{"compound": "trigonal BiFeSbO6", "space_group": "P312, no. 149", "system": "at a temperature of 300 K", "method": "r2SCAN+U", "median free path (heat carriers) [nm]": 34, "median speed (heat carriers) [km/s]": 2.7, "median lifetime (heat carriers) [ps]": 11}
{"compound": "CuSbO3F", "space_group": "P-1", "system": "at 600 K", "method": "r²SCAN", "median free path (heat carriers) [nm]": 19, "median speed (heat carriers) [km/s]": 3.0, "median lifetime (heat carriers) [ps]": 5.1}
{"compound": "monoclinic Sr2CaSnSe4", "space_group": "P2/m, no. 10", "system": "at a temperature of 600 K", "method": "r2SCAN+rVV10", "median free path (heat carriers) [nm]": 6.8, "median speed (heat carriers) [km/s]": 2.0, "median lifetime (heat carriers) [ps]": 3.2}
{"compound": "orthorhombic Ba2SnSb2", "space_group": "Cmc2_1, no. 36", "system": "at a temperature of 600 K", "method": "r2SCAN+rVV10", "median free path (heat carriers) [nm]": 9.2, "median speed (heat carriers) [km/s]": 1.5, "median lifetime (heat carriers) [ps]": 6.1}
{"compound": "ZnRh2Te4", "space_group": "Fd-3m", "system": "at 300 K", "method": "r2SCAN+rVV10", "median free path (heat carriers) [nm]": 140, "median speed (heat carriers) [km/s]": 2.0, "median lifetime (heat carriers) [ps]": 57}
{"compound": "wolframite-type NiMoO4", "space_group": "P2/c", "system": "at 300 K", "method": "r2SCAN+U", "median free path (heat carriers) [nm]": 24, "median speed (heat carriers) [km/s]": 3.5, "median lifetime (heat carriers) [ps]": 6.3}
{"compound": "orthorhombic CaZnCo2F8", "space_group": "Cmmm, no. 65", "system": "at a temperature of 300 K", "method": "r2SCAN+U", "median free path (heat carriers) [nm]": 7.8, "median speed (heat carriers) [km/s]": 2.8, "median lifetime (heat carriers) [ps]": 2.6}
{"compound": "RbSb2", "space_group": "C2/m", "system": "at 300 K", "method": "r2SCAN+rVV10", "median free path (heat carriers) [nm]": 7.9, "median speed (heat carriers) [km/s]": 1.2, "median lifetime (heat carriers) [ps]": 6.2}
{"compound": "SrCa2CuF8", "space_group": "P-1", "system": "at 300 K", "method": "r²SCAN", "median free path (heat carriers) [nm]": 6.7, "median speed (heat carriers) [km/s]": 2.6, "median lifetime (heat carriers) [ps]": 2.3}
{"compound": "orthorhombic ZrSnSe4", "space_group": "Imm2, no. 44", "system": "at a temperature of 300 K", "method": "r2SCAN+rVV10", "median free path (heat carriers) [nm]": 31, "median speed (heat carriers) [km/s]": 1.9, "median lifetime (heat carriers) [ps]": 14}
{"compound": "tetragonal Sc11Ge10", "space_group": "I4/mmm, no. 139", "system": "at a temperature of 600 K", "method": "r²SCAN", "median free path (heat carriers) [nm]": 15, "median speed (heat carriers) [km/s]": 3.0, "median lifetime (heat carriers) [ps]": 4.2}
{"compound": "orthorhombic Mg2AlTaN4", "space_group": "Pmn2_1, no. 31", "system": "at a temperature of 600 K", "method": "r²SCAN", "median free path (heat carriers) [nm]": 150, "median speed (heat carriers) [km/s]": 3.6, "median lifetime (heat carriers) [ps]": 34}
{"compound": "8H-ZnS", "system": "at a temperature of 600 K", "method": "r²SCAN", "median free path (heat carriers) [nm]": 130, "median speed (heat carriers) [km/s]": 2.7, "median lifetime (heat carriers) [ps]": 46}
{"compound": "AgZn2MnSe4", "space_group": "I-42m", "system": "at 300 K", "method": "r²SCAN", "median free path (heat carriers) [nm]": 74, "median speed (heat carriers) [km/s]": 1.7, "median lifetime (heat carriers) [ps]": 31}
{"compound": "monoclinic AlSiO3(OH)", "space_group": "P2_1/c, no. 14", "system": "at a temperature of 300 K", "method": "r²SCAN", "median free path (heat carriers) [nm]": 34, "median speed (heat carriers) [km/s]": 5.7, "median lifetime (heat carriers) [ps]": 5.4}
{"compound": "monoclinic LaMnO4", "space_group": "P2_1/c, no. 14", "system": "at a temperature of 600 K", "method": "r2SCAN+U", "median free path (heat carriers) [nm]": 6.0, "median speed (heat carriers) [km/s]": 2.3, "median lifetime (heat carriers) [ps]": 2.0}
{"compound": "orthorhombic BaNb2O6", "space_group": "C222_1, no. 20", "system": "at a temperature of 300 K", "method": "r²SCAN", "median free path (heat carriers) [nm]": 13, "median speed (heat carriers) [km/s]": 2.5, "median lifetime (heat carriers) [ps]": 5.4}
{"compound": "orthorhombic La2MgZnS5", "space_group": "Cmc2_1, no. 36", "system": "at a temperature of 600 K", "method": "r²SCAN", "median free path (heat carriers) [nm]": 17, "median speed (heat carriers) [km/s]": 2.7, "median lifetime (heat carriers) [ps]": 5.3}
{"compound": "cubic CuZnCr4Se8", "space_group": "F-43m, no. 216", "system": "at a temperature of 600 K", "method": "r²SCAN", "median free path (heat carriers) [nm]": 39, "median speed (heat carriers) [km/s]": 2.3, "median lifetime (heat carriers) [ps]": 16}
{"compound": "rhombohedral BaZn2(AsO4)2", "space_group": "R-3, no. 148", "system": "at a temperature of 300 K", "method": "r²SCAN", "median free path (heat carriers) [nm]": 14, "median speed (heat carriers) [km/s]": 2.4, "median lifetime (heat carriers) [ps]": 6.1}
{"compound": "perovskite PrScO3", "system": "at a temperature of 600 K", "method": "r²SCAN", "median free path (heat carriers) [nm]": 33, "median speed (heat carriers) [km/s]": 3.3, "median lifetime (heat carriers) [ps]": 8.4}
{"compound": "Zn2PtO4", "space_group": "Imma", "system": "at 600 K", "method": "r²SCAN", "median free path (heat carriers) [nm]": 60, "median speed (heat carriers) [km/s]": 2.8, "median lifetime (heat carriers) [ps]": 19}
{"compound": "Al3AsTe3", "space_group": "Cm", "system": "at 600 K", "method": "r2SCAN+rVV10", "median free path (heat carriers) [nm]": 20, "median speed (heat carriers) [km/s]": 1.7, "median lifetime (heat carriers) [ps]": 12}
{"compound": "tetragonal Sr3EuCl8", "space_group": "I4/mmm, no. 139", "system": "at a temperature of 300 K", "method": "r2SCAN+rVV10", "median free path (heat carriers) [nm]": 12, "median speed (heat carriers) [km/s]": 2.5, "median lifetime (heat carriers) [ps]": 5.8}
{"compound": "KAgZrSeS2", "space_group": "P21/m", "system": "at 300 K", "method": "r²SCAN", "median free path (heat carriers) [nm]": 24, "median speed (heat carriers) [km/s]": 2.1, "median lifetime (heat carriers) [ps]": 12}
{"compound": "chalcopyrite CdSnAs2", "space_group": "I-42d", "system": "at 600 K", "method": "r2SCAN+rVV10", "median free path (heat carriers) [nm]": 94, "median speed (heat carriers) [km/s]": 2.1, "median lifetime (heat carriers) [ps]": 44}
{"compound": "Ta2S", "space_group": "Pbcm", "system": "at 300 K", "method": "r²SCAN", "median free path (heat carriers) [nm]": 54, "median speed (heat carriers) [km/s]": 2.1, "median lifetime (heat carriers) [ps]": 27}
{"compound": "Heusler Ru2TiSn", "system": "at a temperature of 300 K", "method": "r²SCAN", "median free path (heat carriers) [nm]": 32, "median speed (heat carriers) [km/s]": 2.6, "median lifetime (heat carriers) [ps]": 13}
{"compound": "orthorhombic SrSi2O5", "space_group": "Cmce, no. 64", "system": "at a temperature of 300 K", "method": "r²SCAN", "median free path (heat carriers) [nm]": 25, "median speed (heat carriers) [km/s]": 3.6, "median lifetime (heat carriers) [ps]": 7.3}
{"compound": "RbMnP", "space_group": "P4/nmm", "system": "at 600 K", "method": "r2SCAN+rVV10", "median free path (heat carriers) [nm]": 25, "median speed (heat carriers) [km/s]": 2.2, "median lifetime (heat carriers) [ps]": 9.3}
{"compound": "monoclinic Cu4CoGe2S7", "space_group": "C2, no. 5", "system": "at a temperature of 300 K", "method": "r²SCAN", "median free path (heat carriers) [nm]": 190, "median speed (heat carriers) [km/s]": 3.0, "median lifetime (heat carriers) [ps]": 58}
{"compound": "LiBa2GaS4", "space_group": "P21/m", "system": "at 300 K", "method": "r2SCAN+rVV10", "median free path (heat carriers) [nm]": 7.8, "median speed (heat carriers) [km/s]": 2.1, "median lifetime (heat carriers) [ps]": 3.6}